DFT results

[HSE06 ΔSCF on r2SCAN geometries] 2H-MoS2 in P63/mmc, Nb on Mo's site next to a vacancy of S, 2H polytype, at the measured lattice, charge -1, atom: S with 2 Mo at 2.37 Å and 1 Nb at 2.41 Å, 2.4 Å from the defect (remark: such values missed their lab check, which had only other elements): ΔBE(S 2p) vs. defect-free bulk = -0.73 eV
[HSE06 ΔSCF on r2SCAN geometries] zinc-blende ZnS in F-43m, Au on Zn's site, charge -1, atom: S with 3 Zn at 2.28 Å and 1 Au at 2.48 Å, 2.5 Å from the defect (remark: such values missed their lab check, which had only other elements): ΔBE(S 2p) vs. defect-free bulk = -0.77 eV